First-principles data

| Compound | System | Theory | Remark | Result |
|---|---|---|---|---|
| surface reaction MoO$_{2}$Cl(a) → MoO$_{2}$(a) + Cl(a) on the Si termination of hexagonal MoSi$_{2}$(10-11) | - | harmonic transition-state theory on RPBE//rev-vdW-DF2 | - | log10 of the forward rate constant in s⁻¹ (200 °C) 4.6; log10 of the forward rate constant in s⁻¹ (300 °C) 6.0; log10 of the forward rate constant in s⁻¹ (400 °C) 6.9; log10 of the backward rate constant in s⁻¹ (300 °C, per site at unit coverages) 7.8 |
| CHC* → C2* + H* on W(110) | - | harmonic transition-state theory on r2SCAN+rVV10//rev-vdW-DF2 | the same calculation in rev-vdW-DF2 missed its lab check on barriers | log10 of the forward rate constant in s⁻¹ (200 °C) 3.5; log10 of the forward rate constant in s⁻¹ (300 °C) 5.2; log10 of the forward rate constant in s⁻¹ (400 °C) 6.4; log10 of the backward rate constant in s⁻¹ (300 °C, per site at unit coverages) 2.0 |
| reaction Ru(EtCp)2* → Ru(EtCp)* + (EtCp)* on Ru(0001) precovered with 5.0 O per nm² | 1.59 nm² cell | harmonic transition-state theory on RPBE//rev-vdW-DF2 | a lower path, on which other bonds change too, may exist; the path may rise further; only an estimate, as no saddle converged; may be too fast, as any rise to the separated fragments isn't counted; the reactant is unbound in this method, so this means little | log10 of the forward rate constant in s⁻¹ (200 °C) -8.1; log10 of the forward rate constant in s⁻¹ (300 °C) -4.4; log10 of the forward rate constant in s⁻¹ (400 °C) -1.8 |
| reaction Mo(C6H6)2* → Mo(cyclo[CCHCHCHCHCH])(C6H6)* + H* on Mo(110) precovered with 11.4 H per nm² | 1.75 nm² cell | harmonic transition-state theory on r2SCAN+rVV10//rev-vdW-DF2 | the same calculation in rev-vdW-DF2 missed its lab check on clean surfaces' barriers; the barrier may be too high, as the path starts above the reactants' lowest state; may be too fast, as any rise to the separated fragments isn't counted | log10 of the forward rate constant in s⁻¹ (200 °C) 5.0; log10 of the forward rate constant in s⁻¹ (300 °C) 6.4; log10 of the forward rate constant in s⁻¹ (400 °C) 7.3 |
| reaction Ir(MeCp)(cod)* → Ir(cyclo[C(CH2)CHCHCHCH])(cod)* + H* on Ir(111) | cod: 1,5-cyclooctadiene | harmonic transition-state theory on r2SCAN+rVV10//rev-vdW-DF2 | the same calculation in rev-vdW-DF2 missed its lab check on barriers | log10 of the forward rate constant in s⁻¹ (200 °C) 7.2; log10 of the forward rate constant in s⁻¹ (300 °C) 8.2; log10 of the forward rate constant in s⁻¹ (400 °C) 8.9; log10 of the backward rate constant in s⁻¹ (300 °C, per site at unit coverages) -18.7; log10 of the reaction probability per collision from the gas (300 °C) 0.0 |
| CHCH$_{2}$CHC* → CCH$_{2}$CHC* + H* on Rh(211) | - | harmonic transition-state theory on RPBE//rev-vdW-DF2 | - | log10 of the forward rate constant in s⁻¹ (200 °C) 8.8; log10 of the forward rate constant in s⁻¹ (300 °C) 9.6; log10 of the forward rate constant in s⁻¹ (400 °C) 10.1; log10 of the backward rate constant in s⁻¹ (300 °C, per site at unit coverages) 6.9 |
| the reaction RuCl4* + AlH2* → AlH2Cl* + RuCl3* on Al-terminated RuAl(100) | - | harmonic transition-state theory on optB88-vdW//rev-vdW-DF2 | the same calculation in rev-vdW-DF2 missed its lab check on barriers | log10 of the forward rate constant in s⁻¹ (200 °C, per site at unit coverages) 5.5; log10 of the forward rate constant in s⁻¹ (300 °C, per site at unit coverages) 6.8; log10 of the forward rate constant in s⁻¹ (400 °C, per site at unit coverages) 7.7 |
| reaction Ta((CH3)3CN)* → TaN* + CH3C(CH3)CH3* on N-terminated ε-TaN(10-11) | - | harmonic transition-state theory on optB88-vdW//rev-vdW-DF2 | the same calculation in rev-vdW-DF2 missed its lab check on barriers; a lower path, on which other bonds change too, may exist; the barrier may be too low, as DFT didn't follow the whole path | log10 of the forward rate constant in s⁻¹ (200 °C) 0.0; log10 of the forward rate constant in s⁻¹ (300 °C) 2.3; log10 of the forward rate constant in s⁻¹ (400 °C) 4.0; log10 of the backward rate constant in s⁻¹ (300 °C, per site at unit coverages) -4.7 |
| elementary reaction Al(CH$_{3}$)$_{3}$* → Al(CH$_{3}$)$_{2}$* + CH$_{3}$* on the Al-terminated (001) surface of θ-phase CuAl$_{2}$ with chlorine preadsorbed at 8.2 atoms/nm² | 1.46 nm² cell | harmonic transition-state theory on RPBE//rev-vdW-DF2 | the surface itself rearranges; the layer rearranges into a higher form than its reference, and a lower one may exist; may be too fast, as any rise to the separated fragments isn't counted; the reactant is unbound in this method, so this means little | log10 of the forward rate constant in s⁻¹ (200 °C) 4.3; log10 of the forward rate constant in s⁻¹ (300 °C) 5.9; log10 of the forward rate constant in s⁻¹ (400 °C) 7.0 |
| the reaction SiCl3N(C(CH3)(NCH(CH3)2))(CH(CH3)2)* → iPr-amd* + SiCl3* on Ni/Si-terminated NiSi(111) | iPr-amd: N,N'-diisopropylacetamidinate | harmonic transition-state theory on RPBE//rev-vdW-DF2 | a lower, chelated state may have been missed; only an estimate, as no saddle converged; the reactant is unbound in this method, so this means little | log10 of the forward rate constant in s⁻¹ (200 °C) -2.7; log10 of the forward rate constant in s⁻¹ (300 °C) 0.1; log10 of the forward rate constant in s⁻¹ (400 °C) 2.0 |
| reaction Ti(N(CH3)2)2* + H* → Ti(N(CH3)2)* + HN(CH3)2* on Al-terminated γ-TiAl(110) | - | harmonic transition-state theory on rev-vdW-DF2 | this method missed its lab check on barriers; the saddle is only one stage's, and another may be higher; DFT didn't follow the whole path | log10 of the forward rate constant in s⁻¹ (200 °C, per site at unit coverages) -4.4; log10 of the forward rate constant in s⁻¹ (300 °C, per site at unit coverages) -1.2; log10 of the forward rate constant in s⁻¹ (400 °C, per site at unit coverages) 1.1; log10 of the backward rate constant in s⁻¹ (300 °C, per site at unit coverages) 9.8 |
| *Ti(NH$_{2}$)Br$_{2}$ + *H → *Ti(NH$_{2}$)Br + *HBr on the mixed N/Ti-terminated TiN(100) surface | - | harmonic transition-state theory on RPBE//rev-vdW-DF2 | the saddle is only one stage's, and another may be higher; freeing the products takes more than this barrier; DFT didn't follow the whole path; a reactant or product has no intact minimum | log10 of the forward rate constant in s⁻¹ (200 °C, per site at unit coverages) -8.1; log10 of the forward rate constant in s⁻¹ (300 °C, per site at unit coverages) -4.4; log10 of the forward rate constant in s⁻¹ (400 °C, per site at unit coverages) -1.9 |